SiO2: α-quartz with 1 C, 1 Na and 1 O added, in charge state +1, structure 66ce14 by PBEsol => E − E_initial -0.08 eV
Si: silicon with 1 B and 2 Sb added, and 2 Si removed, structure ad8c64 by PBEsol => E − E_initial 0.40 eV